Simulation summary

The (100) surface of CuHfTi (P4/nmm) (7.6-Å-thick slab) was studied in optB88-vdW, where its work function φ equals 3.7 eV.

The (100) surface of ordered CdS0.2Se0.8 (I-4) (9.5-Å-thick slab) was studied in hybrid DFT (HSE06), where its surface energy per unit area equals 0.6 J/m2.

A substitutional Mg impurity at the Au site (Mg_Au) in AuCaSeTe2Y (Cmcm) (sublattice concentration 1/6) was studied in hybrid DFT (HSE06), where its theoretical largest energy gap near the Fermi level equals 1.419 eV and its theoretical energy gap between occupied and unoccupied states equals 0.000 eV.

ZrMoSi (Pnma) was studied in DFT (LDA), where its density of states within about 0.4 eV of the Fermi energy equals 0.490 states/eV per atom.